Calculated properties

[HSE06 hybrid DFT] N on O's site near the interface of amorphous Al2O3 on amorphous In3GaZn2O8, 0.1 Å into the amorphous In3GaZn2O8 from interface 1, at a site bonded to 1 Al + 1 Ga + 1 In (remark: one site in one model; a metastable level; the glass itself may hold the carrier; this method missed its lab check; includes rebonding): configuration coordinate displacement ΔQ for the 0/-1 transition = 16.6 amu^½ Å
[PBEsol on HSE06 geometries] monoclinic HfO2 [P21/c], Lu on Hf's site next to Nb on Hf's site, charge -1, spin 1/2, about C1 symmetry, nucleus: O with 1 Hf at 2.01 Å, 1 Nb at 2.02 Å and 1 Lu at 2.25 Å, 2.02 Å from the atom with the most spin: ¹⁷O isotropic hyperfine coupling constant = 4.45 MHz, A_dip(¹⁷O) (A∥ = A_iso + 2A_dip) = -4.38 MHz, ¹⁷O nuclear quadrupole coupling e²Qq/h = -1.49 MHz, atomic spin population (Voronoi partitioning) = 0.042 electrons
[RPBE on rescaled r2SCAN geometries] molybdenum silicide Mo₃Si [Pm3̄n], freestanding nanowire (growth direction [110], diameter 0.64 nm), 15 atoms per repeat, as Mo11Si4 (remark: not checked against measurements): formation energy per atom relative to the bulk compound at 0 K (chemical potential of excess atoms taken from silicon in the diamond structure) = 1.501 eV per atom, surface energy per nominal area at 0 K (excess atoms referenced to diamond-cubic Si) = 2.58 J/m^2
[r2SCAN-D4/SMD//B3LYP-D4] hydrolysis of the Si–N bond in the silicon nitride cluster model SiF₃-NHSi(OH)₃ by water in aqueous solution, 3 further explicit waters, in pure water, associative path (remark: this method missed its lab check; no saddle was found, so a constrained structure stands in for it): free energy of the Si–N bond-breaking transition state TS4 relative to the isolated reactants at 25 °C = -21.5 kJ/mol